ordered SiSe1.5S0.5 in C2, no. 5
functional: PBE+D3
hole mass (harmonic mean over directions): 0.893 m_e

Al4InP3Sb2 in Cm, no. 8
functional: GGA-PBEsol
remark: doubtful
hole mass (harmonic mean over directions): 0.326 m_e

GaAlSbAs in Cm, no. 8
functional: LDA
hole mass (harmonic mean over directions): 0.068 m_e

Pb2HfTiO6 (lead hafnium titanium oxide) in I4/m, no. 87
functional: LDA+U
remark: doubtful
hole mass (harmonic mean over directions): 0.670 m_e

SnSSe, two-dimensional structure
functional: GGA-PBE
hole mass (harmonic mean over directions): 0.368 m_e
mean in-plane Young's modulus of the sheet: 59.63 N/m

ScAl2InO6 (scandium aluminum indium oxide) in R3, no. 146
functional: GGA-PBEsol
remark: doubtful
hole mass (harmonic mean over directions): 4.758 m_e

Na6CuAgO4 (sodium copper silver oxide) in R-3, no. 148
functional: GGA-PBE
remark: doubtful
hole mass (harmonic mean over directions): 4.951 m_e

KRbY2Cd2As4 in Cm
functional: AM05
hole mass (harmonic mean over directions): 0.386 m_e

LuAlTa2O8 (lutetium aluminum tantalum oxide) in Immm, no. 71
functional: GGA-PBEsol
hole mass (harmonic mean over directions): 0.909 m_e
shear modulus (Hill average): 92.65 GPa
Young's modulus (Hill average): 240.6 GPa
highest zone-centre vibration of the computed cell: 823.6 cm⁻¹
Poisson's ratio (Hill average): 0.298
longitudinal speed of sound in a polycrystal: 6.232 km/s

SnGeSi4O12 in C2, no. 5
functional: r²SCAN
remark: doubtful
hole mass (harmonic mean over directions): 2.998 m_e

BaSrZrO4 (barium strontium zirconium oxide) in Cmcm, no. 63
functional: r²SCAN
remark: doubtful
hole mass (harmonic mean over directions): 1.618 m_e

beta-GaS, two-dimensional structure, thickness of 2 layers
functional: PBE+D3(BJ)
hole mass (harmonic mean over directions): 3.379 m_e

In2ScGaO6 (indium scandium gallium oxide) in R3, no. 146
functional: GGA-PBEsol
hole mass (harmonic mean over directions): 1.877 m_e
shear modulus (Hill average): 74.99 GPa
Young's modulus (Hill average): 197.4 GPa
highest zone-centre vibration of the computed cell: 632.5 cm⁻¹
energy of mixing from InScO3 and InGaO3 in the R3c structure: 2.876 meV/atom
Poisson's ratio (Hill average): 0.316

MgCd3Zn2O6 (magnesium cadmium zinc oxide) in P3m1, no. 156
functional: GGA-PBEsol
remark: doubtful
hole mass (harmonic mean over directions): 1.054 m_e

Pb4HfZrSn2O12 in Amm2, no. 38
functional: mBJ
hole mass (harmonic mean over directions): 0.754 m_e

GeLuScTiO6 in R3, no. 146
functional: RPBE
hole mass (harmonic mean over directions): 4.175 m_e

Hf2ZrS6 (hafnium zirconium sulfide) in C2/m, no. 12, two-dimensional structure, thickness of 2 layers
functional: LDA
hole mass (harmonic mean over directions): 0.234 m_e

Cd2ZnSeTe2 in Imm2, no. 44
functional: r²SCAN
hole mass (harmonic mean over directions): 0.216 m_e

Lu2TaNbO8 (lutetium tantalum niobium oxide) in P2, no. 3
functional: mBJ
hole mass (harmonic mean over directions): 2.463 m_e

Sn3S4Se2 in Cm, no. 8
functional: PBE+D3(BJ)
hole mass (harmonic mean over directions): 1.112 m_e

WMoS3Se in Cm, no. 8
functional: GGA-PBE
hole mass (harmonic mean over directions): 0.760 m_e

Cu2Ag2SO in Cmm2, no. 35
functional: BLYP
hole mass (harmonic mean over directions): 0.542 m_e
highest zone-centre vibration of the computed cell: 554.9 cm⁻¹

SnGeSiN4 in P21/m, no. 11
functional: r²SCAN
remark: doubtful
hole mass (harmonic mean over directions): 1.742 m_e

ordered Sn0.5Si0.5O2 in C2221, no. 20
functional: LDA
hole mass (harmonic mean over directions): 3.863 m_e